{"formula": "Cs3K2CuP2", "sg": "R-3m", "xc": "r2SCAN+rVV10", "volume [A^3/atom]": 32.4}
{"formula": "NaHg2OsO4", "sg": "I-4m2", "xc": "r2SCAN+rVV10", "volume [A^3/atom]": 22.4}
{"formula": "Ba3Ag2Au", "sg": "Cmmm", "xc": "DFT (r2SCAN)", "volume [A^3/atom]": 33.2}
{"formula": "Ba4As2I", "sg": "R-3m", "xc": "r2SCAN+rVV10", "volume [A^3/atom]": 46.2}
{"formula": "NaTl-type LiCd", "sg": "Fd-3m", "xc": "DFT (r2SCAN)", "volume [A^3/atom]": 18.6}
{"formula": "Y5Co2In2", "sg": "P-1", "xc": "DFT (r2SCAN)", "volume [A^3/atom]": 25.0}
{"formula": "SrCuMn2Se4", "sg": "Cmcm", "xc": "DFT (r2SCAN)", "volume [A^3/atom]": 21.8}
{"formula": "Cd3(TeO3)2Cl2", "sg": "C2/m", "xc": "r2SCAN+rVV10", "volume [A^3/atom]": 18.5}
{"formula": "Y3Mg7Pt4", "sg": "C2/m", "xc": "DFT (r2SCAN)", "volume [A^3/atom]": 20.8}
{"formula": "AmClF", "sg": "P4/nmm", "xc": "DFT (r2SCAN)", "volume [A^3/atom]": 19.7}
{"formula": "La4BiAsTe2", "sg": "P2/m", "xc": "r2SCAN+rVV10", "volume [A^3/atom]": 33.4}
{"formula": "Zr2Mo4C3As3", "sg": "C2/c", "xc": "DFT (r2SCAN)", "volume [A^3/atom]": 14.2}